Computed values

## MgAl₄ [R3̄m, No. 166]
PBE+D3(BJ) results
electronic density of states near the Fermi level (within about 0.2 eV): 0.423 states/eV per atom

## VFeCoNi [Pmmm]
PBE results
remark: doubtful
formation enthalpy: -0.19 eV atom⁻¹

## ordered Si₀.₂₅Ge₀.₇₅ [P6̄m2, No. 187]
GFN1-xTB (tight binding) results
volume per atom: 23.7 Å^3/atom

## Ti₆AlSiC₄ [P6̄m2, No. 187]
PBEsol results
lattice constant a: 3.048 angstrom
lattice parameter c: 18.03 angstrom
mass per unit volume: 4.467 g/cc
mean NN distance: 2.202 angstrom
lab value: Ti3Si0.5Al0.5C2 (alloy, P63/mmc): density = 4.35 g/cm³ (polycrystal, 298 K)

## ordered Cd₀.₇₅Zn₀.₂₅Te [P4̄3m, No. 215]
Stillinger-Weber (force field) results
volume per atom: 32.5 Å^3/atom

## Be [P6₃/mmc, No. 194], -1.6% isotropic strain within the (0001) plane
PBE results
electronic density of states near the Fermi level (within about 0.2 eV): 0.065 states/eV per atom

## Ge7SeTe6 [R3], -3.6% biaxial strain in the (0001) plane
PET-MAD-S 1.6 (machine-learned potential) results
ΔE vs. the undeformed cell: 14.28 meV atom⁻¹
average in-plane stress (σxx + σyy)/2 (tensile > 0): -2.156 GPa

## rock-salt TiN [Fm-3m]
PBEsol results
C44: 171.4 GPa
νH: 0.227
polycrystalline longitudinal elastic wave velocity vl: 10.18 km/s
shear sound speed (polycrystalline): 6.051 km/s
Debye temperature from elastic constants: 946.0 K
lab value: C44 = 163 GPa (cubic), Poisson's ratio = 0.19 (cubic), longitudinal speed of sound = 9.4 km/s (Brillouin scattering), transverse speed of sound = 5.72 km/s (Brillouin scattering), Debye temperature = 636 K (B1, calorimetric, computed per mole of metal atoms only, low-temperature specific heat)